{"compound": "CsK₃NiO₄", "space_group": "Cm, no. 8", "method": "DFT-HSE06", "density [g/cm³]": 3.477, "mean distance to the nearest neighbour [Å]": 2.224, "lattice constant a [Å]": 9.166, "lattice constant b [Å]": 6.310, "lattice constant c [Å]": 6.443, "β of the conventional cell [°]": 107.1}
{"compound": "Cs₂HfBrI₅", "space_group": "I4mm, no. 107", "system": "Rb_Cs defect, substituted fraction x = 1/8", "method": "DFT-HSE06", "remark": "doubtful: it includes the strain energy of another functional's geometry", "substitution energy [eV]": 0.26}
{"compound": "Ag₅Cu", "space_group": "Amm2, no. 38", "method": "r2SCAN+SOC", "density of states within about 0.4 eV of the Fermi level [states/eV per atom]": 0.273}
{"compound": "La2CoCuO6", "space_group": "R-3", "system": "(11-20) surface, 10.9 Å film", "method": "DFT-r2SCAN", "remark": "doubtful", "net moment [μB/atom]": 0.20}